Computed values

Formula	Method	Remark	Result
Fm-3m InTe(100)/Fd-3m PrMg2(111) interface, fit 3	r²SCAN+rVV10	-	work of separation per unit area 1.86 J/m^2; minimum interfacial distance 2.81 Å; contact potential difference Φ(InTe) − Φ(PrMg2) 1.24 eV
Fm-3m NiSi2(111)/P63/mmc WSe2(0001) interface	r²SCAN+rVV10	this method failed a lab check: work of separation	work of separation per unit area 0.378 J/m^2